the reaction CH2CHCH* → CHCHCH* + H* on Mo(110)
functional: harmonic transition-state theory on RPBE//rev-vdW-DF2
log10(k_f/s⁻¹) at 200 °C: 10.1
log10(k_f/s⁻¹) at 300 °C: 10.7
log10(k_f/s⁻¹) at 400 °C: 11.1
log10(k_rev/s⁻¹) at 300 °C, per site at unit coverages: 6.1

amorphous solid Rh80P20, formed by rapid cooling of the melt
functional: DFT-PBEsol
remark: a learned potential made the glass
smallest distance between two phosphorus atoms: 3.01 angstrom
minimum P–Rh interatomic distance: 2.18 angstrom
smallest distance between two rhodium atoms: 2.45 angstrom